Calculated properties

r2SCAN on HSE06 geometries gives C on Si's site next to Ga on Si's site in 4H-SiC in P63mc (4H polytype, charge 0, spin 1/2, on the hexagonal site of Si and the quasi-cubic site of Si, about Cs symmetry, nucleus: Si with 4 C at 1.87 to 1.93 Å, 1.93 Å from the atom with the most spin, mean of 2 alike) (remark: the isotropic part lacks core polarization) a ²⁹Si a_iso of 22.7 MHz and a ²⁹Si dipolar hyperfine coupling T (A∥ = a_iso + 2T) of -1.09 MHz.